Simulation summary

We ran DFT-PBEsol on GaIr3 (space group I4/mcm) and found that its calculated bandgap energy is 0.0 eV.
We ran hybrid DFT (HSE06) on 3R-copper aluminum dioxide (+1% biaxial strain in the (10-10) plane) and found that its calculated bandgap energy is 3.4 eV.
We ran hybrid DFT (HSE06) on LiNbO3-type zinc tin trioxide (space group R3c) and found that its calculated bandgap energy is 3.2 eV. Experiment gives ZnSnO3 (R3c) a band gap of 3.4 eV.
We ran hybrid DFT (HSE06) on Ga5As4Sb (space group R3m) (at 1.5 GPa) and found that its calculated bandgap energy is 0.5 eV.
When MoTaSi (space group P-62m) is calculated with DFT (r2SCAN), the calculated bandgap energy is 0.0 eV.
We ran DFT-PBEsol on AuNa4IBrCl (space group P2/m) (+1.6% uniaxial strain along [001]) and found that its calculated bandgap energy is 2.3 eV.
When Pt2Sn2S7Te (space group Cm) (+3.6% shear strain between [001] and [010]) is calculated with hybrid DFT (HSE06), the calculated bandgap energy is 1.2 eV.
We ran hybrid DFT (HSE06) on InCu2Rh (space group I-4m2) (on the lattice of RhZn2In) and found that its calculated bandgap energy is 0.0 eV.
When Zn4CdO5 (space group I-4m2) is calculated with r²SCAN0, the calculated bandgap energy is 2.9 eV.
When D022 Pd3Ta (+3% biaxial strain in the (001) plane, other dimensions held) is calculated with hybrid DFT (HSE06), the calculated bandgap energy is 0.0 eV.
We ran DSH on IrPTe (space group P2_13) (on the lattice of IrAsTe) and found that its calculated bandgap energy is 1.7 eV.
We ran DFT-PBEsol on BaCdO2 (space group Pnma) (on the lattice of SrCdO2) and found that its calculated bandgap energy is 1.2 eV.
We ran SOGGA on HgPbNa2Cl6 (space group R3) (-1.5% uniaxial strain along [1-100]) and found that its calculated bandgap energy is 2.2 eV.
We ran evGW@r²SCAN on GaAsSiS (space group P3m1) and found that its calculated bandgap energy is 2.0 eV.
When ScPdCuGe2 (space group I-4m2) (-2.4% biaxial strain in the (001) plane) is calculated with hybrid DFT (HSE06), the calculated bandgap energy is 0.0 eV.
When rock salt gallium mononitride is calculated with sX-LDA, the calculated bandgap energy is 1.6 eV. As measured, GaN (P63mc) has a band gap of 3.5 eV (bulk).
We ran hybrid DFT (HSE06) on Sr2ZnNAs (space group P21/m) (on the lattice of Ba2ZnNAs) and found that its calculated bandgap energy is 1.0 eV.
When Al3Ga2P4As (space group Imm2) (at 2 GPa) is calculated with evGW0@r²SCAN, the calculated bandgap energy is 2.1 eV.
When PdMn2Hf3 (space group P4/mmm) is calculated with hybrid DFT (HSE06), the calculated bandgap energy is 0.0 eV.
We ran DFT (LDA) on AuNiZn4 (space group P4/mmm) and found that its calculated bandgap energy is 0.0 eV.
When silicon(IV) oxide (space group C222_1) (+3.6% shear strain between [100] and [010]) is calculated with DD-r²SCANH, the calculated bandgap energy is 10.6 eV. Experiment gives unstrained SiO2 (amorphous) a band gap of 8.9 eV (approximate).
When TiSn2SiO6 (space group R3) (on the lattice of Sn2HfSiO6) is calculated with SCAN+rVV10, the calculated bandgap energy is 1.6 eV.
We ran HSE03 on Rh4Pt3Ir (space group R-3m) (at 1.5 GPa) and found that its calculated bandgap energy is 0.0 eV.
When YCaSeS (space group R3m) is calculated with hybrid DFT (HSE06), the calculated bandgap energy is 0.0 eV.